{"formula": "ZrCoAs", "sg": "#62", "xc": "r²SCAN", "energy of formation [eV/atom]": -0.9}
{"formula": "Na5Ca7Co4N12", "sg": "Pm", "xc": "GGA-PBEsol", "shear modulus [GPa]": 35, "Young's modulus [GPa]": 89}
{"formula": "orthorhombic I titanium dioxide", "experiment": "formation enthalpy = -941.8 kJ/mol (brookite, 298 K)", "xc": "r²SCAN", "energy of formation [eV/atom]": -3.3}
{"formula": "ZrV17B36", "sg": "#191", "xc": "GGA-PBEsol", "bulk modulus [GPa]": 295}
{"formula": "LiAlC", "sg": "#216", "xc": "PBE0", "theoretical band gap [eV]": 2.2}
{"formula": "RbCu2Al3O6", "sg": "R-3m", "xc": "HSE", "theoretical least direct gap [eV]": 2.95}
{"formula": "Na5Fe6O12(01-2) slab", "sg": "#2", "xc": "r2SCAN+U+rVV10", "surface energy [J/m2]": 0.8}
{"formula": "BiAsS4", "sg": "#4", "xc": "r2SCAN+rVV10", "net moment [μB/atom]": 0.0}
{"formula": "NaHf3N4", "sg": "#166", "xc": "GGA-PBEsol", "energy of formation [eV/atom]": -1.6}
{"formula": "NiTi13Sn2O32", "sg": "Immm", "xc": "r2SCAN+U", "remark": "the magnetic order is undecided", "net moment [μB/atom]": 0.0}
{"formula": "ordered LiMg0.3Zn0.7N", "sg": "#31", "xc": "HSE", "theoretical band gap [eV]": 2.0}
{"formula": "Fe7Co11", "sg": "#65", "xc": "r²SCAN", "energy of formation [eV/atom]": -0.1}
{"formula": "Sc4Ti2Cu8Be12Zn3(110) slab", "sg": "#139", "xc": "r²SCAN", "surface energy [J/m2]": 2.0}
{"formula": "ordered Ru2Ge0.5Si2.5", "sg": "#29", "xc": "HSE", "volume [Å³/atom]": 14}
{"formula": "Hf6Hg4C5", "sg": "#164", "xc": "r²SCAN", "volume [Å³/atom]": 17}
{"formula": "Lu2Ge2Se5", "sg": "#164", "xc": "r2SCAN+D4", "density [g/cm³]": 6.54, "energy above competing phases [meV/atom]": 109}